First-principles data

α-cristobalite SiO2(101) surface with 4.9 single silanols/nm², etch step (*O)3Si(CF3) + HF(g) → (*O)2SiF(CF3) + *OH (HF breaking the Si-O back bond), A_cell = 1.63 nm² / r2SCAN+rVV10 / Si-F distance at the transition state (a bond that the reaction forms) 1.99 Å / O-H distance at the transition state (a bond that the reaction forms) 1.16 Å / F-H distance at the transition state (a bond that the reaction breaks) 1.20 Å / Si-O distance at the transition state (a bond that the reaction breaks) 1.78 Å / lower bound on the transition state's imaginary frequency 564 cm-1
Si(111):H (1 H per top Si), etch step (*Si)3Si• + SF4(g) → (*Si)3SiF + SF3(g) (the dangling bond taking F from SF4), A_cell = 1.15 nm² / r2SCAN+rVV10 / Si-F distance at the transition state (a bond that the reaction forms) 2.25 Å / F-S distance at the transition state (a bond that the reaction breaks) 1.86 Å / lower bound on the transition state's imaginary frequency 297 cm-1